Simulation summary

orthorhombic Ba$_2$ThTe$_4$ in #55 by r2SCAN+rVV10 → cell volume per atom 41.1 Å³ per atom
rhombohedral Pr$_3$HfAs$_2$F$_7$ in #160 by r²SCAN → cell volume per atom 16.1 Å³ per atom
hexagonal Ti$_3$SiC$_3$ in #194 by r²SCAN → cell volume per atom 11.1 Å³ per atom
rhombohedral SnGe$_2$I$_6$ in #148 by r2SCAN+rVV10 → cell volume per atom 37.2 Å³ per atom